First-principles data

crystal	space group	case	functional	remark	surface energy [J/m2]
(101) CaTi2O5 surface	Pmmn	-	DFT-PBEsol	-	0.91
(10-12) LaTaSi3 surface	P63/mmc	-	DFT-r2SCAN	-	1.51
(30-31) GdNi2Al3 surface	P6/mmm	-	DFT-r2SCAN	-	1.66
(211) Ti2Si surface	I4/mcm	-	DFT-r2SCAN	-	2.30
(110) Ti6In2O surface	C2/m	-	DFT-r2SCAN	-	1.70
FePdSb6	Pn-3	(201) surface, no spin	DFT-r2SCAN	-	0.94
(001) ScZr9Al2 surface	P4/mmm	-	DFT-r2SCAN	-	1.54
(130) V4SiC2 surface	Cmcm	-	DFT-r2SCAN	-	2.00
(111) Li2PdGe surface	F-43m	-	r2SCAN+rVV10	-	0.92
sodium trivanadate (NaV3O8)	P21/m	(10-1) surface	DFT-r2SCAN	may be polar	0.90
(001) Pb5S2Br6 surface	C2/m	-	r2SCAN+rVV10	-	0.24
(021) Sr3Ag2Sn3 surface	Cmcm	-	r2SCAN+rVV10	-	0.85
calcium indium sulfide (CaIn2S4)	Imma	(001) surface	DFT-r2SCAN	may be polar	0.66
(11-2) AgGeSiP3 surface	Cm	-	DFT-r2SCAN	-	0.62
(20-21) Y3Ni2In3 surface	P-62m	without spin polarization	DFT-r2SCAN	-	1.15
(021) Ti2NbSi surface	Cmcm	-	DFT-r2SCAN	-	2.43
(221) RuSi15B8P8 surface	C2	-	DFT-r2SCAN	may be polar	1.60
(010) ZrAu4 surface	Pnma	-	DFT-r2SCAN	-	1.14
(02-21) Fe3GaN surface	R-3m	-	DFT-r2SCAN	-	1.50
(001) CuIn3Sb2Te2 surface	P-4m2	-	r2SCAN+rVV10	-	0.37
(112) one-dimensional long-period superstructure PdCu3 surface	P4/mmm	-	DFT-r2SCAN	-	1.80
Y2IrGa3	Cm	(001) surface	r2SCAN+rVV10	-	1.42
(21-30) ThFe3Al2 surface	P6/mmm	-	DFT-r2SCAN	-	1.80
(11-20) TiReB surface	P-62m	-	DFT-r2SCAN	-	2.90